Compound & Case & Theory & Hole eff. mass (directional harmonic avg.) [m_e] \\
\hline
thortveitite-type Lu2Si2O7 & at 4.5 GPa & r2SCAN & 2.629 \\